hybrid DFT (HSE06) gives Cd on Si's site in diamond cubic Si in Fd-3m (charge -1, spin 1/2, about Cs symmetry, nucleus: Si with 4 Si at 2.35 to 2.36 Å, 6.07 Å from the atom with the most spin, mean of 2 alike) (remark: sensitive to the k-mesh; the isotropic part lacks core polarization) a ²⁹Si HFC A_xx (principal value of smallest magnitude) of -6.89 MHz, a middle principal silicon-29 HFC value by magnitude of -7.37 MHz and a silicon-29 hyperfine interaction along the principal axis of strongest coupling of -17.3 MHz.